Computed values

Q: What does HSE06 + spin-orbit coupling give for hole carriers in Cs2RbBiF6 (Fm-3m)?
A: The highest power factor over relaxation time (300 K) is 15 ×10¹⁰ W/(m K² s), the highest power factor over relaxation time (600 K) is 18 ×10¹⁰ W/(m K² s) and the highest power factor over relaxation time (900 K) is 15 ×10¹⁰ W/(m K² s).

Q: What does HSE06 + spin-orbit coupling give for hole carriers in Zn3Al2Se6 (R3)?
A: The highest power factor over relaxation time (300 K) is 7.4 ×10¹⁰ W/(m K² s), the highest power factor over relaxation time (600 K) is 20 ×10¹⁰ W/(m K² s) and the highest power factor over relaxation time (900 K) is 33 ×10¹⁰ W/(m K² s).

Task: estimate the r²SCAN + spin-orbit coupling result for hole carriers in ordered Hg0.25Zn0.75O (Pmn21) (remark: The undoped crystal's own electrons and holes change the coefficient by 10 μV/K or more up to 10¹⁹ per cm³ at 300 K, up to 10²⁰ at 600 K and up to 10²⁰ at 900 K, and the second set's often at heavier doping and lower temperature too. Those values, of which some even have their sign reversed, hang on the gap, and on giving electrons and holes the same relaxation time. r2SCAN usually makes a gap too narrow. HSE06 gives these bands a gap of 1.22 eV).
Answer: highest power factor over relaxation time (with a coefficient of at least 100 microvolt per K, 300 K) 10 ×10¹⁰ W/(m K² s)

Task: estimate the r²SCAN + spin-orbit coupling result for holes in Sn3GeTe4 (R3m) (remark: The undoped crystal's own electrons and holes change the coefficient by 10 μV/K or more up to 10¹⁸ per cm³ at 300 K, up to 10¹⁹ at 600 K and up to 10¹⁹ at 900 K, and the second set's often at heavier doping and lower temperature too. Those values hang on the gap, and on giving electrons and holes the same relaxation time. r2SCAN usually makes a gap too narrow. HSE06 gives these bands a gap of 0.17 eV).
Answer: highest power factor over relaxation time (with a coefficient of at least 100 microvolt per K, 300 K) 17 ×10¹⁰ W/(m K² s)

Task: estimate the r²SCAN + spin-orbit coupling result for electron transport in Cu2HfSe3 (C2/m) (remark: The undoped crystal's own electrons and holes change the coefficient by 10 μV/K or more up to 10¹⁸ per cm³ at 600 K and up to 10¹⁹ at 900 K, and the second set's often at heavier doping and lower temperature too. Those values hang on the gap, and on giving electrons and holes the same relaxation time. r2SCAN usually makes a gap too narrow. HSE06 gives these bands a gap of 1.21 eV).
Answer: highest power factor over relaxation time (with a coefficient of at least 100 microvolt per K, 300 K) 8.0 ×10¹⁰ W/(m K² s)

Q: What does HSE06 + spin-orbit coupling give for electrons in CoPSe (Pbca)?
A: The highest power factor over relaxation time (300 K) is 20 ×10¹⁰ W/(m K² s), the highest power factor over relaxation time (600 K) is 52 ×10¹⁰ W/(m K² s) and the highest power factor over relaxation time (900 K) is 77 ×10¹⁰ W/(m K² s).

Task: estimate the r²SCAN + spin-orbit coupling result for electrons in Al2SiS (I-42d).
Answer: highest power factor over relaxation time (300 K) 5.1 ×10¹⁰ W/(m K² s), highest power factor over relaxation time (600 K) 18 ×10¹⁰ W/(m K² s) and highest power factor over relaxation time (900 K) 35 ×10¹⁰ W/(m K² s)

Task: estimate the HSE06 + spin-orbit coupling result for electron transport in K2NiF4-type calcium orthogermanate.
Answer: highest power factor over relaxation time (300 K) 2.7 ×10¹⁰ W/(m K² s), highest power factor over relaxation time (600 K) 7.6 ×10¹⁰ W/(m K² s) and highest power factor over relaxation time (900 K) 14 ×10¹⁰ W/(m K² s)